formula & theory & remark & result \\
\hline
the gas-phase ligand exchange TiI4 + SiH(CH3)3 → TiHI3 + SiI(CH3)3 & ωB97M-V//ωB97X-D3(BJ) & not checked against measurements & reaction enthalpy ΔH$_{r}$ (298 K) 55.2 kJ mol⁻¹; Gibbs free energy of the products relative to the reactants at 100 °C and 1 bar 45.5 kJ mol⁻¹; Gibbs free energy of the products relative to the reactants at 200 °C and 1 bar 42.1 kJ mol⁻¹; Gibbs free energy of the products relative to the reactants at 300 °C and 1 bar 38.5 kJ mol⁻¹; Gibbs free energy of the products relative to the reactants at 400 °C and 1 bar 34.7 kJ mol⁻¹ \\
gas-phase reaction SiI3OCH3 → SiI2OCH3 + I & ωB97M-V//PBE0-D3(BJ) & - & heat of reaction, ΔH, at 298 K 285.7 kJ mol⁻¹ \\
gas-phase reaction cyclo[CH2CH2CH2CHCH] → cyclo[CH2CH2CHCHCH] + H & rev-vdW-DF2//PBE0-D3(BJ) & not checked against measurements & heat of reaction, ΔH, at 298 K 339.4 kJ mol⁻¹ \\
gas-phase reaction SnMe3(nPr) → SnHMe3 + propene & r2SCAN-D4//PBE0-D3(BJ) & not checked against measurements & ΔrH(298 K) 96.8 kJ mol⁻¹ \\